Computed values

cubic BaNbO3 was studied in DFT (r2SCAN), where its one-dimensional r.m.s. amplitude of vibration of barium atoms at 0 K equals 0.035 Å, its one-dimensional r.m.s. amplitude of vibration of niobium atoms at 0 K equals 0.030 Å and its one-dimensional r.m.s. amplitude of vibration of oxygen atoms at 0 K equals 0.055 Å.
BaCo4InO7 (P1) was studied in r2SCAN+U, where its ΔE_hull equals 17 meV per atom and its D_calc equals 5.84 g/cm^3.
Within DFT (r2SCAN), SrCaMo2O8 (I-4m2) is found to have a largest longitudinal component of the piezoelectric stress tensor in any direction of 0.03 C m⁻², a max. longitudinal piezo coefficient d of 0.7 pC/N, a maximum shear piezoelectric charge constant of 2.4 pC/N, a magnitude of the hydrostatic piezoelectric coefficient dh of 0.0 pC/N, a highest longitudinal piezoelectric coefficient g of 10.6 mV m/N and a highest electromechanical coupling constant K² (thickness mode) of 0.0 %.
VBr2 (P-3m1) (for T = 600 K) was studied in r2SCAN+U+rVV10, where its frequency at which the normalised accumulated lattice thermal conductivity reaches 50% equals 61 cm^-1 and its frequency at which the normalised accumulated lattice thermal conductivity reaches 90% equals 101 cm^-1.
NpH3CPO5 (P-1) was studied in r2SCAN+rVV10 (remark: has imaginary modes; without LO-TO splitting), where its highest phonon wavenumber at q = 0 (without LO–TO splitting) equals 3144 cm^-1.
Within r2SCAN with spin–orbit coupling, cubic Na3Sb (remark: The undoped crystal's own electrons and holes change the coefficient by 10 μV/K or more up to 10¹⁸ per cm³ at 900 K, and the second set's often at heavier doping and lower temperature too. Those values hang on the gap, and on giving electrons and holes the same relaxation time. r2SCAN usually makes a gap too narrow. HSE06 gives these bands a gap of 0.96 eV) is found to have a 600 K conductivity-to-relaxation-time ratio (undoped) of 0.00043 ×10¹⁸ per Ω m s and a 900 K conductivity-to-relaxation-time ratio (undoped) of 0.023 ×10¹⁸ per Ω m s.
Ba4OI6 (P6_3mc) was studied in r2SCAN+rVV10 and r2SCAN, where its maximum thickness-shear-mode (TSM) coupling coefficient k² equals 0.8 %, its highest e31,f under substrate clamping equals 0.12 C m⁻² and its maximum thin-film energy harvesting figure of merit equals 0.2 GPa.
Within r2SCAN with spin–orbit coupling, hole-type charge carriers in Ca3MgO4 (Cmmm) is found to have a largest ratio of power factor to scattering time at 300 K of 18 ×10¹⁰ W/(m K² s), a largest ratio of power factor to scattering time at 600 K of 49 ×10¹⁰ W/(m K² s) and a largest ratio of power factor to scattering time at 900 K of 72 ×10¹⁰ W/(m K² s).
Within DFT (r2SCAN), Mg2PdF8 (C2/m) is found to have a mean on-site force constant Φii of Mg of 167 N/m, a mean on-site force constant Φii of Pd of 782 N/m and a mean on-site force constant Φii of F of 152 N/m.
Cs4CaNi3F12 (R-3m) was studied in r2SCAN+U (remark: without LO-TO splitting), where its highest phonon wavenumber at q = 0 (without LO–TO splitting) equals 480 cm^-1.
Within DFT (r2SCAN), CoSF (P2/m) (for T = 600 K) is found to have a median vg (heat carriers, lowest-κ direction) of 2.0 km/s and a median phonon lifetime (heat-carrying modes, minimum-κ direction) of 2.8 ps.
Within r2SCAN+rVV10, Sn2Se3 (Cc) (at 300 K) is found to have a lattice thermal conductivity κL of 0.62 W/m·K, a kL (no isotope scattering) of 0.62 W/m·K, a lattice thermal conductivity at a grain size of 100 nm of 0.54 W/m·K, a phonon thermal diffusivity Dph of 0.48 mm²/s, a constant-volume volumetric heat capacity ρc_v of 1.27 MJ/(m³ K) and an anharmonic phonon line width in % of frequency (heat-capacity-weighted average) of 3.8.
Hole-type charge carriers in HBO2 (P2_1/c) was studied in r2SCAN with spin–orbit coupling (remark: The holes are so heavy that they may hop rather than move in bands, which the calculation assumes), where its S at carrier concentration 1e+18 cm⁻³ and T = 600 K equals 840 μV K⁻¹, its S at carrier concentration 1e+19 cm⁻³ and T = 600 K equals 642 μV K⁻¹, its S at carrier concentration 1e+20 cm⁻³ and T = 600 K equals 444 μV K⁻¹ and its S at carrier concentration 1e+21 cm⁻³ and T = 600 K equals 246 μV K⁻¹.
Within DFT (r2SCAN), Nb3Ru (Pm-3n) is found to have a ρ(300 K) of 28.0 μΩ cm.
HoBi2O4Cl (P4/mmm) (for T = 600 K) was studied in DFT (r2SCAN), where its lattice thermal conductivity κL equals 3.2 W/m·K, its kL (no isotope scattering) equals 3.2 W/m·K, its lattice thermal conductivity at a grain size of 100 nm equals 2.8 W/m·K, its phonon thermal diffusivity Dph equals 1.4 mm²/s, its constant-volume volumetric heat capacity ρc_v equals 2.39 MJ/(m³ K) and its anharmonic phonon line width in % of frequency (heat-capacity-weighted average) equals 6.4.
Electrons in the conduction band of NdPt3B (P4mm) was studied in hybrid DFT (HSE06), where its S at carrier concentration 1e+18 cm⁻³ and T = 900 K equals 1 μV K⁻¹, its S at carrier concentration 1e+19 cm⁻³ and T = 900 K equals 1 μV K⁻¹, its S at carrier concentration 1e+20 cm⁻³ and T = 900 K equals 1 μV K⁻¹ and its S at carrier concentration 1e+21 cm⁻³ and T = 900 K equals -4 μV K⁻¹.